r2SCAN+rVV10 predicts that a loss peak (mostly the symmetric C-H stretch of CH3 bonded to Si) in the infrared difference spectrum (after less before, reacting groups only, field normal to the surface, 20 cm-1 line width) of the step O-SiMe3* + ZnEt2 → O-ZnEt* + SiMe3Et (earlier: SiMe3(NMe2) binds at O-H and loses NMe2 as HNMe2) on α-cristobalite SiO2(101) with 4.9 single silanols per nm² (1.6 nm² cell) (remark: not checked against measurements; the product may have lower forms) has an IR intensity loss per cell (equivalent single line of the same peak height) of 1.9 km/mol.
r2SCAN+rVV10 predicts that a loss peak (mostly the Ge-H stretch of GeH bonded to three Ge; the lower in wavenumber of 2 such) in the infrared difference spectrum (after less before, reacting groups only, field normal to the surface, 20 cm-1 line width) of the step B2H6(g) → BH3* + BH3(g) (at two bonded surface atoms (bare Ge and bare Ge)) on Ge(110) slab with H atoms on the remaining surface sites (1.4 nm² cell) (remark: not checked against measurements; the product may have lower forms) has an IR intensity loss per cell (equivalent single line of the same peak height) of 17 km/mol.
r2SCAN+rVV10 gives a loss peak (mostly the Si-H stretch of SiH2 bonded to two Si; the lower in wavenumber of 2 such) in the infrared difference spectrum (after less before, reacting groups only, field normal to the surface, 20 cm-1 line width) of the step H* + H* → H2(g) (with both atoms from the first of two neighbouring top atoms that aren't dimerised (SiH-H and SiH-H); each site atom also has an outer H) on hydrogen-terminated Si(001) 2×1 surface (2.4 nm² cell) (remark: not checked against measurements; the product may have lower forms) an IR intensity loss per cell (equivalent single line of the same peak height) of 2.0 km/mol.
r2SCAN+rVV10 predicts that a loss peak (mostly the umbrella of CH3 bonded to Si) in the infrared difference spectrum (after less before, reacting groups only, field normal to the surface, 20 cm-1 line width) of the step O-SiMe3* + Al2Me6 → O-Al2Me5* + SiMe4 (earlier: SiMe3(NMe2) binds at O-H and loses NMe2 as HNMe2) on hydroxylated α-Al₂O₃(0001) with a bridging OH density of 15.3 nm⁻² (1.4 nm² cell) (remark: not checked against measurements; the product may have lower forms) has an IR intensity loss per cell (equivalent single line of the same peak height) of 27 km/mol.
r2SCAN+rVV10 predicts that a loss peak (mostly the bend of OH bonded to two Hf) in the infrared difference spectrum (after less before, reacting groups only, field normal to the surface, 20 cm-1 line width) of the step O-HfCl3* + H2O → O-HfCl2(OH)* + HCl (earlier: HfCl4 binds at O-H and loses Cl as HCl) on amorphous HfO2 with 6.7 OH per nm² (1.2 nm² cell) (remark: not checked against measurements; one small patch, and a learned potential made the glass; the product may have lower forms) has an IR intensity loss per cell (equivalent single line of the same peak height) of 4.8 km/mol.
r2SCAN+rVV10 gives a loss peak (mostly the symmetric C-H stretch of CH3 bonded to Al) in the infrared difference spectrum (after less before, reacting groups only, field normal to the surface, 20 cm-1 line width) of the step O-H* + O-AlMe2* → (O)2AlMe* + CH4 (earlier: AlMe3 monomer binds at O-H and loses Me as CH4) on amorphous InGaZnO₄ surface with 6.9 OH groups per nm² (1.2 nm² cell) (remark: not checked against measurements; one small patch, and a learned potential made the glass; noisy force constants; the product may have lower forms) an IR intensity loss per cell (equivalent single line of the same peak height) of 5.4 km/mol.
r2SCAN+rVV10 gives a loss peak (mostly the bend of NH bonded to two Si) in the infrared difference spectrum (after less before, reacting groups only, field normal to the surface, 20 cm-1 line width) of the step N-H* + MoF6 → N-MoF5* + HF on β-Si₃N₄(0001) with NH₂ and NH coverages of 6.0 and 6.0 nm⁻² (1.5 nm² cell) (remark: not checked against measurements; other bonds also changed, which the equation doesn't show; the product may have lower forms) an IR intensity loss per cell (equivalent single line of the same peak height) of 30 km/mol.